Simulation summary

Compound; Symmetry; Functional; Remark; Net magnetic moment [μB per atom]
Ti6Ir7Ga16; Fm-3m; DFT (r2SCAN); -; 0.0
ZrOsGe; P-62m; DFT (r2SCAN); -; 0.0
SrBi2; Cmcm; r2SCAN+rVV10; -; 0.0
Zr6Tc5Au; Immm; DFT (r2SCAN); -; 0.0
TbSnTe; P4/nmm; DFT (r2SCAN); 4f moments left out; 0.0
HfZr2N; P6_3/mmc; DFT (r2SCAN); -; 0.0
Zn3O(SO4)2; P2_1/m; r2SCAN+rVV10; -; 0.0
RbNa2CrO4; P2_1/m; r2SCAN+U; the magnetic order is undecided; 0.1